At the r2SCAN meta-GGA level, orthorhombic W5Ti7 (Cmmm) (biaxial ε∥ = -1.5%, (001) plane) shows an average volume per atom of 16.2 Å³/atom. According to GGA-PBEsol, trigonal Cu4NiRh5 (P3m1) has an average volume per atom of 12.6 Å³/atom.